Within r²SCAN, hydrogen interstitial (H_i) in a-In-Ga-Zn-O with In:Ga:Zn = 1:3:2 (mean over sites, Fermi level at the conduction band minimum, against ½H2) (remark: a learned potential made the glass; not checked against measurements) is found to have a defect formation energy, q = +1 of -0.55 eV and a defect formation energy ΔE_f(q = -1) with q = -1 limited to hydride geometries of 1.04 eV. CH3C(N)NC(CH2)O adsorbed on the Cu (111) facet was studied in rev-vdW-DF2 (remark: this method missed its lab check), where its ΔE_f [CH4(g)/H2O(g)/NH3(g)/H2(g) reference] equals 5.98 eV. CH2C(C)CH adsorbed on the Ru (0001) facet was studied in optB88-vdW//rev-vdW-DF2 (remark: the same calculation in rev-vdW-DF2 missed its lab check), where its ΔE_form (ref. CH4(g) and H2(g)) equals 4.07 eV. Within HISS, one added water molecule (whole or as two hydroxyls) in amorphous In-Zn oxide (In:Zn = 1:1) (at a site beside a void where it rests at charge 0 as two hydroxyls, with O bonded to Zn at 1.95 Å, Zn at 2.12 Å, In at 2.15 Å, and O bonded to Zn at 2.01 Å, Zn at 2.14 Å, Zn at 2.23 Å, Fermi level at the conduction band minimum, against water vapour) (remark: a learned potential made the glass; not checked against measurements, and a related check on crystals missed; without dispersion; one site in one model; includes a lasting rearrangement of the glass) is found to have a defect formation energy, q = 0 of -0.53 eV.